{"formula": "gaseous GeCl2(CO)", "case": "name: carbonyldichlorogermanium", "xc": "r2SCAN-D4//ωB97X-D3(BJ)", "remark": "not checked against measurements; another form is lower in this method", "adiabatic electron affinity (AEA) with the anion as a loose complex of fragments [eV]": 1.50, "VDE of the anion (dissociated into weakly bound fragments) [eV]": 1.79}
{"formula": "gaseous Mo(CO)3", "case": "name: tricarbonylmolybdenum", "xc": "CCSD(T)//ωB97X-D3(BJ)", "adiabatic electron affinity (AEA) [eV]": 1.36}
{"formula": "gaseous W(CO)(NH3)", "case": "name: ammine(carbonyl)tungsten", "xc": "r2SCAN-D4//ωB97X-D3(BJ)", "remark": "not checked against measurements; this method's vertical and adiabatic electronic energies are in an impossible order, so at least one is poor", "adiabatic electron affinity (AEA) [eV]": 0.91}
{"formula": "gaseous ScCl3(NCMe)", "case": "name: (acetonitrile)trichloroscandium", "xc": "B2GP-PLYP-D3(BJ)//ωB97X-D3(BJ)", "remark": "not checked against measurements", "adiabatic electron affinity (rearranged anion) [eV]": 1.37, "vertical detachment energy (VDE) of the structurally rearranged anion [eV]": 3.25}
{"formula": "gaseous Cu(allyl)", "case": "name: (allyl)copper", "xc": "PBE0-D3(BJ)//ωB97X-D3(BJ)", "remark": "not checked against measurements", "adiabatic electron affinity (AEA) [eV]": 0.68, "first VDE of the corresponding monoanion [eV]": 0.71}
{"formula": "gaseous ZrCl4(NCMe)", "case": "name: (acetonitrile)tetrachlorozirconium", "xc": "r2SCAN-D4//ωB97X-D3(BJ)", "remark": "not checked against measurements; the ion may have a lower form", "adiabatic electron affinity (rearranged anion) [eV]": 1.54}
{"formula": "gaseous Ti(SiH3)(NMe2)2", "case": "name: bis(dimethylamido)(silyl)titanium", "xc": "ωB97M-V//ωB97X-D3(BJ)", "remark": "not checked against measurements", "adiabatic electron affinity (AEA) [eV]": 0.88}
{"formula": "gaseous Ge(dmae)2", "case": "name: bis(2-dimethylaminoethoxo)germanium", "xc": "B2GP-PLYP-D3(BJ)//ωB97X-D3(BJ)", "remark": "not checked against measurements; the ion is at best metastable", "adiabatic electron affinity (rearranged anion) [eV]": -0.71, "vertical detachment energy (VDE) of the structurally rearranged anion [eV]": 0.67}
{"formula": "gaseous TeF6", "case": "name: tellurium hexafluoride", "xc": "CCSD(T)//ωB97X-D3(BJ)", "adiabatic electron affinity (AEA) [eV]": 2.60}
{"formula": "gaseous La(OAc)3", "case": "name: tris(acetato)lanthanum", "xc": "B2GP-PLYP-D3(BJ)//ωB97X-D3(BJ)", "remark": "not checked against measurements; the ion is at best metastable", "adiabatic electron affinity (AEA) [eV]": -0.09, "first VDE of the corresponding monoanion [eV]": 0.62}
{"formula": "gaseous Co(CO)(py)", "case": "name: carbonyl(pyridine)cobalt", "xc": "ωB97M-V//ωB97X-D3(BJ)", "remark": "not checked against measurements; a ground state's spin is unsure; spin-contaminated", "adiabatic electron affinity (AEA) [eV]": 0.69}
{"formula": "gaseous MoH2Cl4", "case": "name: tetrachlorodihydridomolybdenum", "xc": "PBE0-D3(BJ)//ωB97X-D3(BJ)", "remark": "not checked against measurements; the neutral has a lower form; this method's vertical and adiabatic electronic energies are in an impossible order, so at least one is poor", "adiabatic electron affinity (rearranged anion) [eV]": 3.96}